the reaction RuOF4* + AlH2* → RuOF3* + AlH2F* on Ru(0001)
functional: harmonic transition-state theory on RPBE//rev-vdW-DF2
remark: further bonds break past the saddle
log10 of the reverse rate coefficient in s⁻¹ per surface site at 300 °C, for unit coverages of the reacting species: -9.7

SiHI₃* → SiHI₂* + I* on the Si-terminated (101̄1) surface of hexagonal MoSi₂
functional: harmonic transition-state theory on optB88-vdW//rev-vdW-DF2
remark: the same calculation in rev-vdW-DF2 missed its lab check on barriers; the surface itself rearranges; an adsorbate has partly split; the saddle is mainly another motion than the bond's breaking; further bonds break past the saddle
log10 of the reverse rate coefficient in s⁻¹ per surface site at 300 °C, for unit coverages of the reacting species: 0.0

TiSi₂(131) surface step SiBrI₂(ad) → SiBrI(ad) + I(ad) (Strukturbericht C54, Si/Ti-terminated, cell edges a < b < c)
functional: harmonic transition-state theory on rev-vdW-DF2
remark: this method missed its lab check on barriers; a bond is so stretched that an adsorbate may be little more than its pieces
log10 of the reverse rate coefficient in s⁻¹ per surface site at 300 °C, for unit coverages of the reacting species: 2.5

the reaction MoF6* + BH2* → MoF5* + BH2F* on Mo(110)
functional: harmonic transition-state theory on r²SCAN+rVV10//rev-vdW-DF2
remark: the same calculation in rev-vdW-DF2 missed its lab check on barriers; the path may rise further; only an estimate, as no saddle converged; further bonds break past the saddle
log10 of the reverse rate coefficient in s⁻¹ per surface site at 300 °C, for unit coverages of the reacting species: 0.0

ring opening of adsorbed cyclo[BBB] to adsorbed BBB on Ir(111)
functional: harmonic transition-state theory on rev-vdW-DF2
remark: this method missed its lab check on barriers; no saddle, as the path falls straight to the products; a reactant or product has no intact minimum
log10(k_rev/s⁻¹) at 300 °C: 3.3

NbF* → Nb* + F* on Si-terminated NbSi₂(101̄2)
functional: harmonic transition-state theory on RPBE//rev-vdW-DF2
remark: the surface itself rearranges; the saddle has no imaginary mode on a rigid slab; an earlier saddle may be higher
log10 of the reverse rate coefficient in s⁻¹ per surface site at 300 °C, for unit coverages of the reacting species: 13.1

surface reaction O₃_ads → O₂_ads + O_ads on Rh(111) with 9.9 × 10¹⁴ cm⁻² of preadsorbed O, simulation cell of 1.01 nm² in the surface plane
functional: harmonic transition-state theory on r²SCAN+rVV10//rev-vdW-DF2
remark: the same calculation in rev-vdW-DF2 missed its lab check on clean surfaces' barriers; the layer rearranges into a higher form than its reference, and a lower one may exist; the saddle has no imaginary mode on a rigid slab; the search may have missed a lower arrangement of the layer; the slab's lower magnetic state isn't used
log10 of the reverse rate coefficient in s⁻¹ per surface site at 300 °C, for unit coverages of the reacting species: -3.7

the reaction CoI* → Co* + I* on Al/Co-terminated CoAl(110)
functional: harmonic transition-state theory on RPBE//rev-vdW-DF2
remark: may include the slab's own magnetism; the program warned about an electronic state; no saddle, as the path falls straight to the products
log10 of the reverse rate coefficient in s⁻¹ per surface site at 300 °C, for unit coverages of the reacting species: 9.3

reaction Mo(N(CH3)2)3(NH3)* → Mo(N(CH3)2)3* + NH3* on Mo/N-terminated β-Mo2N(001)
functional: harmonic transition-state theory on rev-vdW-DF2
remark: this method missed its lab check on barriers; the program warned about an electronic state
log10 of the reverse rate coefficient in s⁻¹ per surface site at 300 °C, for unit coverages of the reacting species: -3.9

reaction HI* → H* + I* on Al-terminated θ-CuAl2(001) precovered with 10.9 F per nm², simulation cell of 1.46 nm² in the surface plane
functional: harmonic transition-state theory on r²SCAN+rVV10//rev-vdW-DF2
remark: the same calculation in rev-vdW-DF2 missed its lab check on clean surfaces' barriers; the surface itself rearranges; the layer has a lower arrangement that the search missed; counts from the reactant's rearranged layer; the top may be too high, as its layer is in a higher form than the reactant's; the search may have missed a lower arrangement of the layer; may include a further rebuilding of the surface; only an estimate, as no saddle converged
log10 of the reverse rate coefficient in s⁻¹ per surface site at 300 °C, for unit coverages of the reacting species: -10.0

reaction Al(C₂H₅)₂* → Al(C₂H₅)* + C₂H₅* on Al-terminated γ-TiAl(110)
functional: harmonic transition-state theory on optB88-vdW//rev-vdW-DF2
remark: the same calculation in rev-vdW-DF2 missed its lab check on barriers; no saddle, as the path falls straight to the products; a reactant or product has no intact minimum
log10 of the reverse rate coefficient in s⁻¹ per surface site at 300 °C, for unit coverages of the reacting species: 10.9

SiI₂N(C(CH₃)(NCH(CH₃)₂))(CH(CH₃)₂)* → SiIN(C(CH₃)(NCH(CH₃)₂))(CH(CH₃)₂)* + I* on the Ni/Si-terminated NiSi(111) surface
functional: harmonic transition-state theory on r²SCAN+rVV10//rev-vdW-DF2
remark: the same calculation in rev-vdW-DF2 missed its lab check on barriers; the surface itself rearranges; the saddle has no imaginary mode on a rigid slab; close to its periodic image, so may depend on the cell's size
log10 of the reverse rate coefficient in s⁻¹ per surface site at 300 °C, for unit coverages of the reacting species: 4.4